Computed values

* monoclinic Ti₄Ni₄GeSi₃ (space group Pm), Sc_Ti defect (next to 1 Ge, 6 Ni and 4 Si), Sc doping level: 25%: LDA (VWN) DOS within ~0.4 eV of EF 0.651 states/eV per atom
* L12 TiPd₃, Cu_Ti defect, on 1 of 8 sublattice sites: r2SCAN DOS within ~0.4 eV of EF 0.405 states/eV per atom